Computed values

| Crystal | Space group | Method | ε_1 at 633 nm | Imaginary part of the dielectric function at 633 nm |
|---|---|---|---|---|
| Sc₂SrS₃ | P3̄m1, #164 | r2SCAN meta-GGA | -4.0 | 2.3 |
| GaIr₂Li₆ | R3̄m, #166 | r2SCAN meta-GGA | -5.7 | 17 |
| InRhTm₄ | F4̄3m, #216 | r2SCAN meta-GGA | -0.75 | 15 |
| PdNb₁₄Ta | Cmmm, #65 | r2SCAN meta-GGA | -11 | 24 |